an O vacancy near the interface of amorphous SiO2 on amorphous InGaZnO4, 6.4 Å into the amorphous InGaZnO4 from interface 1, total charge 0, reaction: the O vacancy + H2 → 2 H on its cations
functional: HISS
remark: one path at one site in one model; the reactants have a lower arrangement; not checked against measurements
formation energy of the initial state from the neutral site and gas-phase H2: 1.35 eV

O vacancy near the interface of the (001) face of monoclinic HfO2 on amorphous SiO2, 0.6 Å into the amorphous SiO2 from interface 1, total charge 0, reaction: the O vacancy + H2 → 2 H on its cations
functional: r2SCAN+rVV10
remark: one path at one site in one model; not checked against measurements
formation energy of the initial state from the neutral site and gas-phase H2: 1.60 eV
final-state energy on the reaction path, measured from the unreacted neutral site and isolated H2: 0.13 eV